| Crystal | Space group | Functional | Shear modulus (Hill average) [GPa] | Young's modulus (Hill average) [GPa] | Poisson's ratio (Hill average) | Longitudinal speed of sound in a polycrystal [km/s] | Transverse speed of sound in a polycrystal [km/s] | Elastic Debye temperature [K] |
|---|---|---|---|---|---|---|---|---|
| FePt6Cu | I4/mmm | MACE-MPA-0 (machine-learned potential) | 87.02 | 232.2 | 0.334 | 4.405 | 2.198 | 298.6 |